First-principles data

HfHgB (hafnium mercury boride) (space group P3̄m1) was studied in r²SCAN+rVV10, where its bulk modulus B equals 143 GPa. PbSb2O6-type CaSb2O6 (space group P-31m) was studied in PBE0, where its calculated direct gap Eg^dir equals 5.99 eV and its density equals 5.23 g/cm³.